First-principles data

| Crystal | Symmetry | Method | Remark | Mixing energy relative to Ba4Li3AgAs4 and Sr4Li3AgAs4 in the Imm2 structure [meV/atom] |
|---|---|---|---|---|
| Ba2Sr2Li3AgAs4 | Imm2 | MS1 | doubtful: it includes the strain energy of another functional's geometry | 7.519 |